Simulation summary

With LDA, we obtain for tetragonal Cs2PbCl4Br2 [I4/mmm] (remark: without LO-TO splitting) a highest phonon wavenumber at q = 0 (without LO–TO splitting) of 246 cm⁻¹.
With PET-OMAD-S (machine-learned potential), we obtain for monoclinic Hg3NI3 [Pm] (remark: without LO-TO splitting) a highest phonon wavenumber at q = 0 (without LO–TO splitting) of 502 cm⁻¹.